compound	symmetry	case	functional	remark	result	observed
Mo2PtPd3	Pmm2	-	GGA-PBEsol	-	mass per unit volume 13.38 g cm⁻³; mean nearest-neighbour distance 2.706 Å; a 2.733 Å; unit-cell parameter b 3.921 Å; unit cell dimension c 8.182 Å; mean distance between the molybdenum site and the 12 closest atoms 2.742 Å	-
CdHg2Se2Te	Imm2	on the lattice of MgHg2Se2Te	r²SCAN	without LO-TO splitting	highest Γ-point phonon frequency 184 cm⁻¹	-
monoclinic Ca<sub>2</sub>Ge<sub>2</sub>PAs<sub>3</sub>	C2, No. 5	-	GGA-PBEsol	-	heat of formation -0.49 eV/atom	-
Sc3Pd2Au	P4/mmm	-	mBEEF	-	calculated energy gap 0.00 eV	-
Ca4N2ClI	P-6m2	-1% uniaxial strain along [11-20]	TASK	-	calculated min. direct gap 3.600 eV	-
CdZn3Se2Te2	Cm	+1.2% biaxial strain in the (001) plane	r²SCAN	-	lowest optical-branch frequency at the BZ center (negative for an imaginary mode) 40.04 cm⁻¹	-
orthorhombic Zr<sub>3</sub>PbO<sub>8</sub>	C222, No. 21	-	AM05	doubtful: it includes the strain energy of another functional's geometry	enthalpy of mixing ΔH<sub>mix</sub> from the I41/amd end members PbO<sub>2</sub> and ZrO<sub>2</sub> 17.65 meV per atom	-
orthorhombic Ti<sub>3</sub>Pt<sub>3</sub>GeSi<sub>2</sub>	Imm2, No. 44	-	GGA-PBEsol	-	m<sub>h</sub>* (harmonic average over directions) 0.719 m_0; Voigt–Reuss–Hill shear modulus 70.55 GPa; aggregate Young's modulus Y (VRH) 186.6 GPa; VRH Poisson's ratio 0.323; longitudinal wave speed c<sub>L</sub> in a polycrystal 5.351 km s⁻¹; transverse sound velocity v<sub>t</sub> of the polycrystalline aggregate 2.739 km s⁻¹	-
rhombohedral ordered In<sub>0.5</sub>Al<sub>0.5</sub>N	R3m, No. 160	(10-10) in-plane biaxial strain of +1.6%	DD-RSH-CAM	-	calculated min. direct gap 1.819 eV	In0.5Al0.5N (alloy, wurtzite, P63mc): optical gap = 2.56 eV (film, sputtered on sapphire, degenerate n-type 10^20-10^21 cm-3, Burstein-Moss shifted)
tetragonal Sc<sub>5</sub>Co<sub>4</sub>Pd	P4/mmm, No. 123	-	r²SCAN	doubtful: the cells may be in different spin or electronic states, so their differences needn't come from the stated change	mean nearest-neighbour distance 2.697 Å; a 3.087 Å	-
YInSe2	Amm2	-	HSE	-	V/N 24.1 Å³/atom	-
orthorhombic Sr<sub>3</sub>Hf<sub>2</sub>TiPt<sub>6</sub>	Cmmm, No. 65	-	PET-OMat-S (machine-learned potential)	-	bulk modulus 90 GPa	-
ZnCd3SSe2Te	Cm	-	HSE	-	a 14.26 Å; unit-cell parameter b 4.270 Å; unit cell dimension c 7.457 Å; mass per unit volume 5.356 g cm⁻³; mean nearest-neighbour distance 2.555 Å; β (conventional cell) 100.4 °	-
rhombohedral MgBeZn<sub>2</sub>S<sub>4</sub>	R3m, No. 160	-	PET-OMAD-S (machine-learned potential)	-	bulk modulus 73 GPa	-
InAl4N5	R-3m	+1.6% biaxial strain in the (0001) plane	GGA-PBEsol	-	lowest optical-branch frequency at the BZ center (negative for an imaginary mode) 115.4 cm⁻¹; directionally averaged lattice thermal conductivity κ<sub>L</sub> at room temperature 12.21 W/mK; κ<sub>ph</sub>(300 K) perpendicular to the c axis 14.12 W/mK; c-axis phonon thermal conductivity κ<sub>ph</sub> at room temperature 8.377 W/mK; average κ<sub>L</sub> at room temperature (isotopically pure) 12.21 W/mK	-
monoclinic Sc<sub>2</sub>Te<sub>2</sub>O<sub>6</sub>ClF	Pm, No. 6	-	r²SCAN	doubtful: two programs disagree under PBEsol	heat of formation -2.32 eV/atom	-
YPd4Ag	F-43m	-	GGA-PBEsol	-	bulk modulus 149 GPa	-
rhombohedral HgGa<sub>4</sub>P<sub>4</sub>Te	R3m, No. 160	(0001) in-plane biaxial strain of -3.6%	OFR2	-	V/N 21.2 Å³/atom	-
Cd2Mg5O7	R3m	-	GGA-PBEsol	doubtful	static relative permittivity 7.4	-
tetragonal PbSi<sub>4</sub>C<sub>5</sub>	I-4, No. 82	-	GGA-PBEsol	-	static relative permittivity 12.7	-
tetragonal Zn<sub>2</sub>SiTe<sub>4</sub>	I-42m, No. 121	-	GGA-PBEsol	-	m<sub>h</sub>* (harmonic average over directions) 0.265 m_0; Voigt–Reuss–Hill shear modulus 18.84 GPa; aggregate Young's modulus Y (VRH) 47.49 GPa; c<sub>11</sub> 52.02 GPa; c<sub>12</sub> 15.92 GPa; c<sub>13</sub> 28.61 GPa	-
NiAs-type TiS	-	uniaxial [1-100] strain of -2.4%	GGA-PBEsol	without LO-TO splitting	highest Γ-point phonon frequency 365 cm⁻¹	-
triclinic Bi<sub>2</sub>Sb<sub>4</sub>As<sub>3</sub>Se<sub>3</sub>	P-1, No. 2	-	GGA-PBEsol	-	V/N 25.4 Å³/atom	-
cubic SrHg	Pm-3m, No. 221	-	GGA-PBEsol	-	near-Fermi-level density of states (DOS, window half-width ≈ 0.4 eV) 0.652 states/eV per atom	-
monoclinic ZnAu<sub>2</sub>Sn	Pm, No. 6	-	rMS-RPBEl	-	calculated energy gap 0.00 eV	-
tetragonal Fr<sub>2</sub>LiScBr<sub>2</sub>Cl<sub>4</sub>	I4/mmm, No. 139	-	r²SCAN	without LO-TO splitting	highest Γ-point phonon frequency 291 cm⁻¹	-
orthorhombic NiCuAl	Imm2, No. 44	-	r²SCAN	-	V/N 11.8 Å³/atom	-
tetragonal La<sub>3</sub>AuGa<sub>2</sub>	P4/mmm, No. 123	-	HSE	-	near-Fermi-level density of states (DOS, window half-width ≈ 0.2 eV) 0.709 states/eV per atom	-
rhombohedral Ge<sub>4</sub>SSe<sub>2</sub>Te	R3m, No. 160	-	LDA	doubtful: it includes the strain energy of another functional's geometry	heat of formation -0.18 eV/atom	-
Zr3As	Pm-3n	-	optPBE-vdW	without LO-TO splitting	highest Γ-point phonon frequency 235 cm⁻¹	-
Ag2ZnIn	R3m	-	GGA-PBEsol	-	near-Fermi-level density of states (DOS, window half-width ≈ 0.2 eV) 0.325 states/eV per atom; Fermi velocity averaged over the Fermi surface 11.00 10⁵ m/s; Voigt–Reuss–Hill shear modulus 13.40 GPa; aggregate Young's modulus Y (VRH) 37.84 GPa; c<sub>11</sub> 119.6 GPa; c<sub>12</sub> 75.96 GPa	-
monoclinic In<sub>3</sub>GaAs<sub>3</sub>Sb	Pm, No. 6	-	r²SCAN	-	heat of formation -0.32 eV/atom	-